Computed values

formula	symmetry	case	theory	remark	result
amorphous In-Ga oxide (In:Ga = 2:1)	-	Ga atom (bonded to 4 O at 1.83 to 1.89 Å) (the higher in coupling of 2 such), defect-free, quenched sample 3	HSE06 on r2SCAN geometries	such values missed their lab check; a learned potential made the glass	quadrupole coupling C_Q of ⁷¹Ga 16.6 MHz
α-quartz SiO2	P3221	F on O's site next to Mg on Si's site, in its lowest form at each charge	HSEsol	not checked against measurements	relaxation volume (charge -1, Fermi level at the valence band top) 18.8 Å³; relaxation volume (charge -1, Fermi level at the conduction band bottom) 2.1 Å³; slope of the formation energy with tensile biaxial strain in the (001) plane (charge -1, Fermi level at the valence band top) -84 meV/%; slope of the formation energy with tensile strain under uniaxial stress along [100] (charge -1, Fermi level at the valence band top, minimum over orientations) -58 meV/%; slope of the formation energy with tensile strain under uniaxial stress along [100] (charge -1, Fermi level at the valence band top, maximum over orientations) -1 meV/%
bixbyite Sc2O3	-	H_i-Mg_Sc associate, charge 0, C1 symmetry	PBEsol at r2SCAN's lattice	-	bond length H-O (at the defect) 1.038 Å; distance H···O (to the nearest acceptor that the defect's H faces) 1.563 Å; bond length Mg-H (at the defect) 2.033 Å
(001)-oriented anatase TiO2/GeO2 superlattice	-	2 and 1 cation planes in turn, stress-free, space group C2/c, the ideal anatase cell's axes a ≤ b	PBEsol on r2SCAN+rVV10 geometries	not checked against measurements	mean Born effective charge of O along a -2.77 e; mean Born effective charge of O along b -2.77 e; mean Born effective charge of O along c -2.49 e
organosilicate glass (SiCOH) with one methyl group to each Si (modelled as Si22C22O33H66)	-	one NO molecule	r2SCAN+rVV10	not checked against measurements; the glass is a bond-switching model; the search can miss sites where the gas takes an electron or reacts; in some cells the gas only turns or shifts at the saddle, or the barrier is only a lower bound for its path, or a lower path may be missing, or what the saddle joins is unconfirmed, or the top is approximate, as no saddle converged, or one of the path's saddles is unconfirmed, so the barrier may be too low	barrier to permeation (highest point of the easiest path through the glass, relative to the free gas, median over 5 cells) 0.08 eV; barrier to permeation with zero-point energy (highest point of the easiest path through the glass, relative to the free gas, median over 5 cells) 0.11 eV; barrier to diffusion (highest point of the easiest path through the glass, relative to the lowest site, median over 5 cells) 0.36 eV; barrier to diffusion with zero-point energy (highest point of the easiest path through the glass, relative to the lowest site, median over 5 cells) 0.37 eV
zincblende GaSb	F-43m	Be_Ga defect, charge -1, atom: Ga with 4 Sb at 2.65 to 2.67 Å, 4.3 Å from the defect	r2SCAN meta-GGA	-	Bader charge of Ga (ground state) 0.31 e; change in the Bader charge of Ga (from the perfect crystal) 0.00 e
baddeleyite (ZrO2)	-	V_O-Ca_Zr associate, charge -1, spin 1/2, on the O site with 3 Zr at a mean 2.09 Å, about C1 symmetry, nucleus: O with 4 Zr at 2.10 to 2.27 Å, 4.97 Å from the atom with the most spin	HSE06 hybrid DFT	-	net p spin on the atom (in its PAW sphere) 0.004 electrons
amorphous Ga-Zn-O with Ga:Zn = 1:1	-	Ga atom (bonded to 4 O; 3.55 Å from the defect) at interstitial H (charge -1; as H on metal; nearest metals Zn at 1.7 Å, Zn at 1.7 Å, Ga at 3.1 Å, Ga at 3.2 Å and Ga at 3.4 Å)	r2SCAN meta-GGA	not checked against measurements; a learned potential made the glass; usually not the lowest form at this charge; without the cell's charged background, about 0.2 eV higher per unit of positive charge; with the core hole its sign may differ	initial-state Ga 1s binding-energy shift (relative to its element's mean in the defect-free film) -0.03 eV; initial-state Ga 1s binding-energy shift (relative to the same atom without the defect) -0.05 eV
Ta	Im-3m	Ta-site Y impurity at the edge dislocation (b = 1/2⟨111⟩), Burgers vector 1/2⟨111⟩, line along ⟨112⟩, glide plane (110), one defect per 8.0 Å of line	GGA-PBEsol	-	distance from Y to its nearest atom (in the bulk) 2.94 Å; Löwdin charge of Y (in the bulk) -0.34 e
Br-terminated Si(100)-(2×1) (one Br per dimer atom)	-	etch step (*Si)2(*SiBr)SiBr + NH3(g) → (*Si)2(*SiBr)Si(NH2) + HBr(g) (NH3 replacing Br), 1.18 nm² cell	rev-vdW-DF2//r2SCAN+rVV10	not checked against measurements	adsorption energy before reaction (negative if bound) -0.17 eV; reaction energy (from the separated reactants to the separated products) 0.42 eV; reaction energy (from the separated reactants to the adsorbed products, before desorption) 0.21 eV; desorption energy of the gaseous product 0.21 eV
amorphous In-Ga-O with In:Ga = 1:5	-	O atom (neighbours Ga at 1.85 Å (which has 4 O), Ga at 1.99 Å (5 O), In at 2.25 Å (6 O)), defect-free, quenched sample 4, 1 eV broadening, energy scale calibrated to ZnO's measured peak	r2SCAN with a full core hole	such values missed their lab check; a learned potential made the glass	onset of the O K-edge absorption (where the cross-section reaches 0.25 Mb) 531.83 eV; centroid of the O K-edge absorption (over 528 to 548 eV) 538.63 eV; peak energy of the O K-edge absorption (1st of 4 peaks) 533.4 eV; peak energy of the O K-edge absorption (2nd of 4 peaks) 536.5 eV; peak energy of the O K-edge absorption (3rd of 4 peaks) 539.6 eV; peak energy of the O K-edge absorption (4th of 4 peaks) 545.8 eV
MoSi2	I4/mmm	Fe diffusion via vacancies, on Mo's site, paired with a vacancy of Mo	r2SCAN meta-GGA	-	Bader charge of Fe (in the lowest state) 0.08 e; magnetic moment of Fe (in the lowest state) 1.82 μB; relaxation volume (in the lowest state) -6.4 Å³; shortest Fe-Si distance (in the lowest state) 2.54 Å; shortest Fe-Mo distance (in the lowest state) 3.19 Å
short-circuited metal-insulator-metal stack (metal: Ni(111), insulator: wurtzite ZnO(0001))	-	8 cation planes thick, fcc Ni strained to fit the film, abrupt single-domain model	r2SCAN+rVV10	not checked against measurements; a band edge is near the Fermi level in r2SCAN+rVV10, so carriers may spill into the film	out-of-plane zero-field polarization of the structure in the film's middle (counted from the layered hexagonal structure) 87.4 μC/cm²; electric displacement field in the film's middle 89.4 μC/cm²
Ni segregated to the coincidence interface between Mo(110) and Si-terminated 3C-SiC(111)	-	one solute atom per 0.84 nm², matched at 6:5 surface cells, rotated by 19.5°, SiC strained by 2.3% and 0.2%	GGA-PBEsol	not checked against measurements; an idealized interface, with no sites tried inside the SiC	segregation energy from a substitutional site in bulk Mo (negative if bound) (most stable site) -0.71 eV
bare β-Ga2O3(010)	-	C atom (bonded to O and 2 C) of intact adsorbed acetylacetone (enol), coverage 0.73 per nm²	r2SCAN ΔSCF on r2SCAN+rVV10 geometries	not checked against measurements; the surface is metastable, as it has a lower form; at best metastable, as a reacted form is lower; a bond of the surface opens	initial-state part of the C 1s shift (relative to C bonded to O and 2 C in gaseous Hacac, 1.25, 1.43 and 1.50 Å from its heavy neighbours) 1.67 eV
gaseous Ga(MeCp)Me2	-	name: dimethyl(methylcyclopentadienyl)gallium	binary-encounter-Bethe (BEB) theory on G0W0 levels//ωB97X-D3(BJ)	this method missed its lab check	peak total electron-impact ionization cross section 25.3 Å²